ordered Ta$_{0.5}$Nb$_{0.5}$C(11-20) slab in P-6m2, 9.1 Å thick film by DFT-PBE -> vacuum work function 3.90 eV
WSeTe, In substituting for W in a sheet, 1 in 12 by WC -> vacuum work function 4.79 eV
CHfNTi(110) slab in P4/mmm, 4.5 Å thick film by DFT-PBE -> vacuum work function 2.74 eV
L12-ordered Fe$_{3}$Pt(111) slab, 6.5 Å thick film by DFT-PBE -> vacuum work function 4.81 eV
orthorhombic FeTe$_{2}$(001) slab, 9.6 Å thick film by DFT-PBEsol -> vacuum work function 4.68 eV
Ta$_{2}$NbGe$_{6}$ (tantalum niobium germanide), (001) thin film, ~14 Å slab cut parallel to {0001} of the hexagonal parent structure, with W occupying the outermost Ta sites by rev-vdW-DF2 -> vacuum work function 4.82 eV
Pb2SnSe3 in P-3m1, (11-20) surface, 6.4 Å film by DFT (LDA) -> vacuum work function 4.34 eV
Cu3Sn in P63/mmc, (0001) surface, 8.5 Å film by DFT-PBE -> vacuum work function 4.48 eV